Simulation summary

Q: What does r²SCAN+rVV10 give for SrTe(100) with a MgSe2(100) overlayer?
A: The work of separation is 0.74 J m⁻², the minimum distance across the interface d_min is 3.01 Å and the interface dipole is 1.27 eV.

Task: estimate the r²SCAN+rVV10 result for Sb2Te3(0001) with a CdZnTe2(100) [zincblende (110)] overlayer.
Answer: work of separation 0.20 J m⁻², minimum distance across the interface d_min 3.26 Å and interface dipole 0.16 eV

Q: What does r²SCAN+rVV10 with HSE06 band edges give for BaF2(110) on NbFeSb(110)?
A: The band offset VBM(BaF2) − VBM(NbFeSb) is -5.89 eV and the band offset CBM(BaF2) − CBM(NbFeSb) is 1.69 eV.

Task: estimate the r²SCAN with HSE06 band edges result for Li on β-Ga2O3(010) (remark: this method failed its lab check).
Answer: electron barrier height -0.11 eV and hole barrier height 4.29 eV

Task: estimate the r2SCAN result for Tm on CdSe(10-10).
Answer: interfacial energy per unit area (γ_int) -2.60 J m⁻²

Task: estimate the r²SCAN with hybrid band edges result for a-BaTiO3/GaN (remark: a learned potential made the glass).
Answer: hole barrier height 0.831 eV

Q: What does r²SCAN+rVV10 give for BeSiN2(010) with a HfRu(110) overlayer (remark: this method failed a lab check: work of separation)?
A: The work of separation is 2.94 J m⁻².

Q: What does r²SCAN+rVV10 give for P63/mmc RhTe(10-10) on F-43m GaAs(110) (remark: this method failed a lab check: work of separation)?
A: The work of separation is 1.12 J m⁻².